DFT results

hexagonal LaPtGa (P-62m)
functional: r2SCAN meta-GGA
bulk modulus B: 97 GPa

Ni5CuGa2Al2 (R-3m), no spin
functional: r2SCAN meta-GGA
bulk modulus B: 181 GPa

orthorhombic ScTaB4 (Pmmm)
functional: r2SCAN meta-GGA
bulk modulus B: 259 GPa

BaCuAs (P63/mmc)
functional: r2SCAN+rVV10
bulk modulus B: 60 GPa

rhombohedral SrTi(BO3)2 (R-3)
functional: r2SCAN meta-GGA
bulk modulus B: 119 GPa

orthorhombic Li2Si2O5 (lithium disilicate) (Aem2)
functional: r2SCAN meta-GGA
bulk modulus B: 72 GPa

Ti5Nb4Ga (P4/mmm)
functional: DFT (PBE)
bulk modulus B: 131 GPa

L10 manganese aluminum
functional: r2SCAN meta-GGA
bulk modulus B: 97 GPa

orthorhombic EuNiGe (Pnma)
functional: r2SCAN meta-GGA
bulk modulus B: 41 GPa

TiW4C5 (R-3m)
functional: r2SCAN meta-GGA
bulk modulus B: 374 GPa

orthorhombic TlBaSnSbTe5 (Cmc21)
functional: r2SCAN+rVV10
bulk modulus B: 27 GPa

tetragonal Ni2CuZn (P4/mmm)
functional: r2SCAN meta-GGA
bulk modulus B: 182 GPa

orthorhombic calcium ferrate(IV)
functional: r2SCAN+U
bulk modulus B: 172 GPa

trigonal Ba3SrTa2O9 (P-3m1), spin-paired calculation
functional: DFT (PBE)
bulk modulus B: 89 GPa

rhombohedral LaAu4Sb2 (R-3m)
functional: r2SCAN meta-GGA
bulk modulus B: 75 GPa

tetragonal Ca2EuSbN (P4/mmm)
functional: r2SCAN meta-GGA
bulk modulus B: 61 GPa

half-Heusler MgAuSn (F-43m)
functional: r2SCAN meta-GGA
bulk modulus B: 80 GPa

PrBeB (P63/mmc)
functional: DFT (PBE)
bulk modulus B: 92 GPa

tetragonal Ta2Ni2Os (I4/mmm)
functional: r2SCAN meta-GGA
bulk modulus B: 270 GPa

tetragonal GdMg2Cu3 (P4/mmm)
functional: r2SCAN meta-GGA
bulk modulus B: 70 GPa

TiNiAl (Cmcm)
functional: r2SCAN meta-GGA
bulk modulus B: 152 GPa

LiTlZn2O4 (I-42m)
functional: r2SCAN meta-GGA
bulk modulus B: 101 GPa

trigonal Ni2PtZnAl2 (P-3m1)
functional: r2SCAN meta-GGA
bulk modulus B: 182 GPa

tetragonal Mn3Ni2PtAs3 (I-4m2)
functional: r2SCAN meta-GGA
bulk modulus B: 126 GPa

hexagonal Li3Ti2B6 (P-6m2)
functional: r2SCAN meta-GGA
bulk modulus B: 75 GPa

TbRhPtGe (Pna21)
functional: DFT (PBE)
bulk modulus B: 139 GPa

cubic Fr2LiIr(CN)6 (Fm-3m)
functional: r2SCAN+rVV10
bulk modulus B: 32 GPa

Gd6PtAg2 (P-62m)
functional: r2SCAN meta-GGA
bulk modulus B: 55 GPa

hexagonal Hf6SnSi2 (P-6), spin-paired calculation
functional: r2SCAN meta-GGA
bulk modulus B: 137 GPa

trigonal CaSi5P5F2 (P-3m1)
functional: r2SCAN+rVV10
bulk modulus B: 43 GPa

B2 HfRu
functional: DFT (PBE)
bulk modulus B: 197 GPa

tetragonal PaSi2 (I41/amd), spin-paired calculation
functional: r2SCAN meta-GGA
bulk modulus B: 140 GPa